We ran r2SCAN on the (111) surface plane of Ru2Ca2BaO7 (Cmc21) and found that its E_surf is 1.08 J/m^2.